DFT results

We ran rev-vdW-DF2 on the band of the rock of CH3 bonded to Si (the 2nd highest in wavenumber of 3 such; 2 modes per cell) at the reacting site after the step N-H* + SiMe3(NMe2) → N-SiMe3* + HNMe2 on Si(100)-(2×1) with coadsorbed NH<sub>2</sub> and H (one pair per dimer, all NH<sub>2</sub> along one edge of the dimer row) (1.2 nm² cell) (remark: the product may have lower forms) and found that its harmonic band position averaged over modes with intensities as weights is 743 cm-1.

When the gas-phase dissociative electron attachment e⁻ + SiH3Ph → SiH2Ph + H⁻ is calculated with r²SCAN-D4//ωB97X-D3(BJ) (remark: not checked against measurements), the reaction threshold energy from thermochemistry at 0 K is 2.93 eV.

We ran r²SCAN ΔSCF on r²SCAN+rVV10 geometries on a Sn atom (bonded to 4 C) of gaseous tetraethyltin (SnEt4) (isolated molecule) and found that its core-level Sn 3d5/2 binding-energy shift (relative to Sn bonded to 4 C in gaseous SnMe4) is -0.46 eV, its initial-state part of the Sn 3d5/2 shift (relative to Sn bonded to 4 C in gaseous SnMe4) is -0.19 eV and its final-state (screening) part of the Sn 3d5/2 shift (relative to Sn bonded to 4 C in gaseous SnMe4) is -0.27 eV.

When Pca2₁ ZrO<sub>2</sub> with 3.12% Ta on cation sites and 1.56% N on anion sites (stress-free, one quasi-random Zr31TaO63N cell, uniform polarization reversal with oxygen crossing the cation planes, through Pbcm) is calculated with r2SCAN meta-GGA (remark: not checked against measurements), the ferroelectric switching barrier is 140.9 meV per formula unit, the ΔE(reversed − initial), same dopant site occupancy is 4.1 meV per formula unit and the spontaneous polarisation along c, taken as half the switched charge is 67.8 μC/cm2.

When loss of one H atom from adsorbed CH<sub>3</sub>CH(CH<sub>3</sub>)NCH to the surface, forming CH<sub>3</sub>C(CH<sub>3</sub>)NCH* and H*, on Si-terminated CoSi<sub>2</sub>(111) is calculated with harmonic transition-state theory on rev-vdW-DF2 (remark: this method missed its lab check on barriers), the log10 of the forward rate constant in s⁻¹ at 200 °C is 2.9, the log10 of the forward rate constant in s⁻¹ at 300 °C is 4.6, the log10 of the forward rate constant in s⁻¹ at 400 °C is 5.8 and the 300 °C reverse rate constant per site at unit coverages, log10(k/s⁻¹) is 6.0.

When an O atom (bonded to 1 In, 1 Ga and 1 Zn; 2.58 Å from the defect) at an O vacancy holding one H (charge +1; as H on metal; the missing O was bonded to 3 In and 1 Ga; nearest metals In at 2.0 Å, In at 2.2 Å, In at 2.3 Å, Ga at 2.8 Å and Zn at 3.2 Å) in amorphous In-Ga-Zn oxide (In:Ga:Zn = 3:1:2) is calculated with r2SCAN meta-GGA (remark: not checked against measurements; a learned potential made the glass; without the cell's charged background, about 0.2 eV higher per unit of positive charge; with the core hole its sign may differ), the O 1s XPS binding energy shift (initial-state approximation) referenced to the mean of all O sites in the defect-free film is -0.05 eV and the O 1s binding energy shift without final-state effects, relative to the same atom in the absence of the defect is 0.23 eV.

We ran harmonic transition-state theory on rev-vdW-DF2 on the reaction Rh(C2H4)2(acac)* → Rh(CH3C(O)CHC(CH2)O)(C2H4)2* + H* on Rh(111) precovered with 23.5 B per nm² (1.57 nm² cell, acac: acetylacetonate) (remark: this method missed its lab check on clean surfaces' barriers; the surface itself rearranges; the layer rearranges into a lower form than its reference; the layer has a lower arrangement that the search missed; the search may have missed a lower arrangement of the layer) and found that its 300 °C reverse rate constant per site at unit coverages, log10(k/s⁻¹) is -13.2.

We ran HSE06+D3(BJ)//r²SCAN+rVV10 on W_4 cluster adsorbed on a freestanding MoS<sub>2</sub> monolayer with a top-side S vacancy concentration of 1/16 (unreacted with the surface) (remark: the same calculation in r2SCAN+rVV10 missed its lab check; rests on an intact structure that is metastable against reacting with the surface; the flat form isn't level) and found that its energy of the heaped or upright form less the flat-lying form is -0.72 eV.

We ran r²SCAN with spin–orbit coupling on Y<sub>3</sub>Au<sub>2</sub> (P4/mbm, tetragonal) (r2SCAN structure) and found that its ballistic-limit conductance per cross-sectional area, current crossing the (001) plane is 0.283 ×10¹⁵ S/m², its ballistic-limit conductance per cross-sectional area, current crossing the (100) plane is 0.158 ×10¹⁵ S/m², its ballistic-limit conductance per cross-sectional area, current crossing the (110) plane is 0.151 ×10¹⁵ S/m², its ballistic-limit conductance per cross-sectional area, current crossing the (101) plane is 0.267 ×10¹⁵ S/m² and its ballistic-limit conductance per cross-sectional area, current crossing the (111) plane is 0.253 ×10¹⁵ S/m².

We ran r2SCAN meta-GGA on a substitutional Si impurity at the N site in wurtzite GaN (P6<sub>3</sub>mc, hexagonal) (net spin 1 μB at charge +2 and 2 μB at charge +1, in a metastable form at charge +2) (remark: one charge is never the lowest (negative U); the same atoms are lower as another defect; the carrier changes its orbital on the way; such barriers missed their lab check, and real ones can be far lower) and found that its activation barrier for capture of an electron at charge +2, Marcus model is 2.38 eV, its classical hole capture barrier at charge +1 from the configuration coordinate diagram is 0.08 eV and its Marcus barrier height for hole trapping at the defect with charge +1 is 0.08 eV.

When a Zn atom (bonded to 4 O and 1 H; to 4 O without the defect; 1.88 Å from the defect) at an O vacancy holding one H (charge -1; as H on metal; the missing O was bonded to 1 In, 1 Ga and 1 Zn; nearest metals Ga at 1.8 Å, Zn at 2.1 Å, In at 2.6 Å, Zn at 2.7 Å and Zn at 3.3 Å) in amorphous InGaZnO4 is calculated with r2SCAN meta-GGA (remark: such values missed their lab check; a learned potential made the glass; it may ionize in a larger cell; metals trap two of the electrons, and in HSE06 such forms are almost never as stable as charge +1; includes a lasting rearrangement of the glass), the C_Q(⁶⁷Zn) is 31.1 MHz and the EFG asymmetry parameter η is 0.39.

We ran rev-vdW-DF2//r²SCAN+rVV10 on the reaction SiCl3CH3(g) → SiCl2CH3* + Cl* (dissociative adsorption) at two neighbouring top atoms (bare Si and bare Si) on 4H-SiC (0001) surface with the remaining sites H-covered (0.98 nm² cell) (remark: not checked against measurements; its electronic state is in doubt) and found that its reaction energy relative to the separated reactants is -2.64 eV.

We ran r²SCAN + T-matrix and Boltzmann transport on Zn on B's site in BN (F-43m) (charge +1, 2 unpaired electrons, no free-carrier scattering, 1e20 defects/cm³) (remark: this method missed its lab check on dopants that give free carriers; leaves out scattering by the defect's spin or reorientation; rough, as its spin state depends on the k-points; sensitive to a small gap between the defect's levels) and found that its lattice thermal conductivity at 300 K with defect scattering from the mass difference only is 364 W/m·K.

When polar orthorhombic HfO<sub>2</sub> (space group Pca2_1) with 3.12% of the cations replaced by In and 3.12% by Nb (stress-free, one quasi-random Hf30InNbO64 cell, single domain, axis 1 the long one and 3 along the polarization as counted from fluorite) is calculated with DFT-LDA (remark: not checked against measurements), the piezoelectric coefficient d<sub>33</sub> is -2.5 pm/V, the piezoelectric coefficient d<sub>31</sub> is -1.8 pm/V, the piezoelectric coefficient d<sub>32</sub> is -1.7 pm/V, the piezoelectric coefficient d<sub>15</sub> is -1.7 pm/V, the piezoelectric coefficient d<sub>24</sub> is 7.5 pm/V and the substrate-clamped piezoelectric response d33,f along c is -3.69 pm/V.

We ran PBEsol on rescaled r²SCAN geometries on a freestanding 0.45-nm-thick (100)-oriented thin film of RhAl (Pm-3m, cubic) (3 atomic layers, both faces Al-terminated) (remark: the relaxation wasn't fully converged; functionals differ widely on its moments) and found that its largest local magnetic moment on any atom is 0.15 μ_B, its minimum atomic magnetic moment m<sub>min</sub> (negative when opposite to the largest moment) is 0.01 μ_B and its sum of local magnetic moments per 3-atom cell is 0.17 μ_B.

We ran ωB97M-V without VV10//ωB97X-D3(BJ) on gaseous WCl4(OH) (name: tetrachloro(hydroxo)tungsten) and found that its permanent dipole moment (PDM) is 1.70 D.

When w-AlN:Y with Y at 8.33% of cation sites ((0001) film at -3% biaxial strain, one quasi-random Al44Y4N48 cell) is calculated with DFT-LDA (remark: not checked against measurements), the longitudinal acoustic velocity along c (open circuit) is 10.46 km s⁻¹.

When loss of F⁻ from gaseous RuF(CO)⁻ to give Ru(CO) is calculated with ωB97M-V//ωB97X-D3(BJ) (remark: not checked against measurements), the reaction energy for dissociation at 0 K is 3.17 eV.

When gaseous CrCl (name: chromium monochloride) is calculated with PBE0-D3(BJ)//ωB97X-D3(BJ) (remark: not checked against measurements), the vertical ionization energy is 8.42 eV, the ionization energy (adiabatic) is 8.34 eV and the EA (vertical) is 1.03 eV.

We ran ωB97X-D3(BJ) on gaseous InH3(SMe2) (name: (dimethyl sulfide)trihydridoindium) and found that its zero-point vibrational energy is 2.619 eV.

We ran a collision-limit estimate on ωB97M(2)//PBE0-D3(BJ) on the gas-phase reaction YCp2Ph → YCp2 + Ph (remark: not checked against measurements) and found that its log10 of an upper bound on the high-pressure rate constant in s⁻¹ at 200 °C is -19.1, its log10 of an upper bound on the high-pressure rate constant in s⁻¹ at 300 °C is -12.4 and its log10 of an upper bound on the high-pressure rate constant in s⁻¹ at 400 °C is -7.7.

We ran r²SCAN+rVV10 on the reaction Ge-O + HF → Ge-F + H-O of one molecule with one Ge-O bond in amorphous phase of GeO<sub>2</sub> (at one 1.76 Å bond picked for a low transition state, with the attacked Ge bonded to 4 O, and the leaving O to 2 Ge at an angle of 110° to the bond) (remark: barely checked against measurements; a learned potential made the glass; other bonds change too; probably about 0.2 eV too low, to judge by coupled cluster on molecules; the attacked bond doesn't fully break) and found that its barrier to reaction from the molecule's energetically most favourable state beside the bond is 0.63 eV.

When an H atom (of a hydroxyl; nearest O at 0.978 and 1.87 Å; its O has Zn at 2.08 Å (which has 4 O), Zn at 2.13 Å (5 O), Zn at 2.16 Å (5 O)) at interstitial H (charge -1; as a hydroxyl; nearest metals Zn at 2.3 Å, Zn at 2.4 Å, Zn at 2.8 Å, Zn at 2.8 Å and In at 2.8 Å) in amorphous In-Ga-Zn oxide (In:Ga:Zn = 5:1:6) is calculated with r2SCAN meta-GGA (remark: such values missed their lab check, which had only other elements; a learned potential made the glass; it may ionize in a larger cell; metals trap two of the electrons, and in HSE06 such forms are almost never as stable as charge +1; includes a lasting rearrangement of the glass), the C_Q(²H) is 0.256 MHz and the EFG asymmetry parameter η is 0.04.

We ran transition-state theory on optB88-vdW//r²SCAN+rVV10 on the reaction OH* + Si(nBu)(OH)3 → C4H11O3Si* + H2O (Si(nBu)(OH)3 = butyltrihydroxysilane) on OH-terminated amorphous Al<sub>2</sub>O<sub>3</sub> (7.2 OH nm⁻²) (1.11 nm² cell, gas at 10 Pa) (remark: r2SCAN+rVV10 missed its lab check on sticking probabilities; one patch of a glass that a learned potential made; the slab has a lower form; with estimated vibrations) and found that its log10 of the site-normalized net reaction rate in s⁻¹ at 150 °C, with competing channels neglected is -1.4, its log10 of the site-normalized net reaction rate in s⁻¹ at 250 °C, with competing channels neglected is 2.1, its log10 of the site-normalized net reaction rate in s⁻¹ at 350 °C, with competing channels neglected is 3.6 and its log10 of the site-normalized net reaction rate in s⁻¹ at 450 °C, with competing channels neglected is 3.2.

When the gas-phase ligand exchange Si(OCH3)4 + AlH3 → SiH(OCH3)3 + AlH2(CH3O) is calculated with PW6B95-D3(BJ)//ωB97X-D3(BJ) (remark: not checked against measurements), the ΔH<sub>r</sub>(T = 298 K) is -18.2 kJ/mol.

When an O atom (bonded to 3 Ga; 3.67 Å from the defect) at interstitial H (charge -1; as a hydroxyl; nearest metals Ga at 2.4 Å, Ga at 2.4 Å, Ga at 2.4 Å, Ga at 2.5 Å and Ga at 2.8 Å) in amorphous phase of In-Ga-Zn-O with 1:4:1 cation stoichiometry is calculated with LAK on r²SCAN geometries (remark: such values missed their lab check; a learned potential made the glass; it may ionize in a larger cell; metals trap two of the electrons, and in HSE06 such forms are almost never as stable as charge +1), the ¹⁷O quadrupolar coupling constant C_Q is 5.11 MHz.

We ran harmonic transition-state theory on optB88-vdW//rev-vdW-DF2 on the reaction N(CH<sub>3</sub>)<sub>2</sub>* → CH<sub>3</sub>NCH<sub>2</sub>* + H* on Ru/Si-terminated CsCl-type RuSi(110) (remark: the same calculation in rev-vdW-DF2 missed its lab check on barriers) and found that its log10 of the forward rate constant in s⁻¹ at 200 °C is 4.6, its log10 of the forward rate constant in s⁻¹ at 300 °C is 6.0, its log10 of the forward rate constant in s⁻¹ at 400 °C is 7.0 and its 300 °C reverse rate constant per site at unit coverages, log10(k/s⁻¹) is 7.1.

When a C atom (bonded to 3 H and C) of intact adsorbed EtSH on unpassivated germanium (100) in the p(2×2) tilted-dimer structure (coverage 0.78 per nm²) is calculated with r²SCAN+rVV10, the interatomic distance between bonded C and H atoms is 1.09 Å, the bond distance R(C–C) is 1.51 Å and the height h above the top non-H atom of the adsorbate-free slab is 2.7 Å.

We ran transition-state theory on r²SCAN+rVV10 on the reaction Si-C + NH3 → Si-NH2 + H-C of one molecule with one Si-C bond in amorphous SiCN:H with a hydrogen content of 39 at.% (simulation cell Si<sub>36</sub>N<sub>22</sub>C<sub>28</sub>H<sub>54</sub>) (at one 1.96 Å bond picked for a low transition state, with the attacked Si bonded to 1 N and 3 C, and the leaving C to 1 H and 3 Si at angles of 102°, 111° and 121° to the bond) (remark: not checked against measurements; the glass is a bond-switching model; no tunnelling or back reaction) and found that its log₁₀ A (pre-exponential factor A in s⁻¹, with zero-point correction, 900 °C) is 11.4.

We ran r²SCAN+rVV10 on r²SCAN geometries on an extra copper atom in a borosilicate glass with four B to 15 Si atoms (charge -1, Fermi level at mid-gap, mean over cells' lowest sites) (remark: not checked against measurements; the glass is a bond-switching model) and found that its solution energy relative to bulk Cu is 4.89 eV and its solution energy (atomic Cu reference) is 0.75 eV.

When gaseous Hf(NH2)3(NMe2) (name: triamido(dimethylamido)hafnium) is calculated with ωB97M-V//ωB97X-D3(BJ), the cation relaxation energy (E<sub>relaxed</sub> − E<sub>neutral</sub> geometry) is -0.80 eV.

We ran r²SCAN+rVV10 on a Si atom (in C3H9Si; bonded to 3 C, and to 3 W of the surface) of the adsorbed product of the step SiMe3(NMe2) → SiMe3* + NMe2* on bare W(110) (coverage 0.88 per nm²) (remark: the product may have lower forms) and found that its length of the shortest silicon–carbon bond is 1.90 Å, its d<sub>max</sub>(Si–C) is 1.92 Å, its shortest Si–W bond length to the surface is 2.62 Å, its largest Si(adsorbate)–W(surface) bond distance is 2.77 Å and its height h above the top non-H atom of the adsorbate-free slab is 2.2 Å.